Formula & Symmetry & Case & Method & Work function Φ [eV] \\
\hline
tetragonal AgIn$_{3}$As$_{2}$Te$_{2}$(100) slab & P$\bar{4}$m2 & outermost layer In$_{2}$AsTe, subsurface AgInAsTe & r2SCAN+rVV10 & 3.97 \\
rhombohedral YbMo$_{6}$S$_{8}$ (ytterbium molybdenum sulfide) & R$\bar{3}$ & (10$\bar{1}$1) surface, outermost layer a half-occupied layer of Yb, subsurface S & r2SCAN meta-GGA & 4.84 \\